DFT results

According to r2SCAN+rVV10, the band of the Ru-C stretch of CH bonded to two C and Ru (the higher in wavenumber of 2 such; 2 modes per cell) at the reacting site before the step O-H* + O-Ru(EtCp)* → (O)2Ru* + EtCpH (earlier: Ru(EtCp)(dmpd) binds at O-H and loses dmpd as Hdmpd; dmpd = 2,4-dimethylpentadienyl) on amorphous SiO₂ with 4.1 OH/nm² (1.5 nm² surface cell) (remark: not checked against measurements; one small patch, and a learned potential made the glass; less sure, as it couples to atoms that were held) has an infrared intensity (per cell, field normal to the surface) of 3.6 km/mol. At the r2SCAN meta-GGA level, Pt on Si's site near the interface of Si3N4 on Si(001) (3.9 Å into the Si from interface 1) (remark: one site in one model; shallow levels aren't counted) shows a stable charge with the Fermi level at the VBM of Si of 0.00 e and a stable charge with the Fermi level at the CBM of Si of -1 e. At the HSE06 hybrid DFT level, polar Pca2₁ Hf₀.₂₅Zr₀.₇₅O₂ containing La on 6.25% of cation sites together with compensating O-site vacancies on 1.56% of O sites (cell and ions relaxed to zero stress, single Zr₂₃Hf₇La₂O₆₃ SQS cell, single-domain state, 1 along the long axis, 3 along P measured from the fluorite phase) (remark: not checked against measurements) shows a piezoelectric constant e33 of -1.39 C/m², a piezoelectric constant e31 of -1.98 C/m², a piezoelectric constant e32 of -1.76 C/m², a piezoelectric constant e15 of -0.43 C/m² and a piezoelectric constant e24 of 0.53 C/m². At the r2SCAN meta-GGA level, a Ga atom (bonded to 4 O; 3.34 Å from the defect) at interstitial H (charge -1; as H on metal; nearest metals Ga at 1.6 Å, In at 2.8 Å, In at 3.1 Å, In at 3.3 Å and Ga at 3.3 Å) in a-In–Ga–Zn–O with cation ratio In:Ga:Zn = 4:1:1 (remark: not checked against measurements; a learned potential made the glass; usually not the lowest form at this charge; without the cell's charged background, about 0.2 eV higher per unit of positive charge; with the core hole its sign may differ) shows an initial-state Ga 1s binding-energy shift (relative to its element's mean in the defect-free film) of -0.16 eV and an initial-state Ga 1s binding-energy shift (relative to the same atom without the defect) of -0.24 eV. According to r2SCAN meta-GGA, a Zn atom (neighbours O at 1.91, 1.99, 2.00 and 2.07 Å; nearest metal Ga at 2.96 Å; 2.43 Å from the defect) at interstitial H (charge +1; as a hydroxyl; nearest metals Zn at 2.3 Å, Zn at 2.4 Å, Zn at 2.5 Å, Zn at 2.6 Å and In at 2.8 Å) in a-In–Ga–Zn–O with cation ratio In:Ga:Zn = 1:3:6 (remark: not checked against measurements; a learned potential made the glass; includes a lasting rearrangement of the glass; without the cell's charged background, about 0.2 eV higher per unit of positive charge; with the core hole its sign may differ) has an initial-state Zn 1s binding-energy shift (relative to its element's mean in the defect-free film) of -0.38 eV and an initial-state Zn 1s binding-energy shift (relative to the same atom without the defect) of -0.66 eV. At the DD-PBE0 on HSE06 geometries level, Mo on In's site next to interstitial F in bixbyite In2O3 (Ia-3) (charge +1, spin 1/2, on the In site with 6 O at a mean 2.19 Å, about C1 symmetry, nucleus: In with 6 O at 2.16 to 2.25 Å, 3.42 Å from the atom with the most spin) shows a quadrupole coupling eQVzz/h of ¹¹⁵In of 171 MHz and a net spin on the atom (in its Voronoi cell) of 0.006 electrons. According to r2SCAN+rVV10, a freestanding (1̄11)-oriented monoclinic Hf₀.₅Zr₀.₅O₂ (P21/c) thin film with a thickness of 6 cation layers (Hf and Zr on alternating cation planes, unpassivated surfaces, 1 Be_Hf and 1 V_O per 44 Å² supercell, dopants in the first (outermost) cation layer) (remark: not checked against measurements) has a solution energy (taking up wurtzite BeO and giving off monoclinic HfO2) of 1.077 eV per Be and a change on doping in the vacuum-level step (face near the dopants minus far face) of 0.27 eV. According to LDA on r2SCAN+rVV10 geometries, a freestanding (001)-oriented monoclinic ZrO₂ (P21/c) thin film with a thickness of 6 cation layers (p(2×1), clean surfaces, 2 Al on Zr sites plus 1 O vacancy per 54 Å², dopants one cation layer below the surface) (remark: not checked against measurements) has a solution energy (taking up corundum and giving off monoclinic ZrO2) of 0.894 eV per Al and a change on doping in the vacuum-level step (face near the dopants minus far face) of 0.47 eV.